First-principles data

| Compound | Symmetry | Case | Theory | Remark | E_vac − EF [eV] |
|---|---|---|---|---|---|
| RuZn3(100) slab | I4/mmm, #139 | 9.3 Å thick film | DFT-PBEsol | - | 4.57 |
| V2Mo2C3(001) slab | C2/m, #12 | 10.2 Å thick film | DFT (r2SCAN) | - | 3.58 |
| MnCo4Ni4 | - | (100)-oriented film, approximately 11 Å thick, indexed in the ordered unit cell, with Fe on the outermost Ni sites | hybrid DFT (HSE06) | - | 3.80 |
| Ca5Ag(100) slab | C2/m, #12 | 12.1 Å thick film | vdW-DF3-opt2 | - | 3.06 |
| Ca2Rh6B(111) slab | Fm-3m, #225 | 14.0 Å thick film | DFT-PBEsol | - | 3.97 |
| LaCu3Ge2 | P63/mmc | (10-10) surface, 7.1 Å film | DFT (LDA) | - | 3.69 |
| In5Ge | Cmmm | (010) surface, 8.2 Å film | BEEF-vdW | - | 4.03 |
| Fe4Ir(110) slab | I4/m, #87 | 13.7 Å thick film | TM | - | 4.07 |
| La3Ni4Si2 | C2/m | (010) surface, 6.0 Å film | HSE12 | - | 3.14 |
| SrAu3Si2(100) slab | C2/m, #12 | 21.9 Å thick film | HISS | doubtful | 3.71 |
| Co5Ge3(10-11) slab | P6_3/mcm, #193 | 7.4 Å thick film | hybrid DFT (HSE06) | - | 4.25 |
| Ta4W3Mo4(110) slab | C2/m, #12 | 8.9 Å thick film | hybrid DFT (HSE06) | - | 4.56 |
| Ru2Rh(0001) slab | P-3m1, #164 | 12.8 Å thick film | DFT (r2SCAN) | - | 5.01 |
| Ca5Zn4Ge(110) slab | P4/mmm, #123 | 7.6 Å thick film | HSEsol | - | 3.18 |
| W3GeSi5 | - | (110)-oriented film, with a thickness of about 9 Å | DFT (r2SCAN) | - | 4.36 |
| Pt2B(010) slab | Pnnm, #58 | 8.4 Å thick film | r2SCAN+SOC | - | 5.04 |